Rh2La2B2CN (space group P4mm), 1 + 1 superlattice
functional: rev-vdW-DF2
volume: 14.3 Å³/atom

Sn2AuSr (space group Cmcm)
functional: N12
volume: 27.1 Å³/atom

MgCaSrH6 (space group P-3m1), 2 + 2 superlattice
functional: PET-OMat-S (machine-learned potential)
volume: 11.3 Å³/atom

RhMn3Ti2Zr2 (space group P4/mmm), 4 + 4 superlattice
functional: DFT (r2SCAN)
remark: doubtful
volume: 16.5 Å³/atom

AgGa3P2Se2 (space group P-4m2)
functional: PET-MAD-S 1.6 (machine-learned potential)
volume: 22.5 Å³/atom

Hf2Zr2C2SeS (space group P3m1), 2 + 2 superlattice
functional: DFT (PBEsol)
volume: 15.2 Å³/atom

V4W (space group I4/m)
functional: DFT (r2SCAN)
volume: 13.8 Å³/atom

B4 MgSe
functional: PET-OMat-S (machine-learned potential)
volume: 27.0 Å³/atom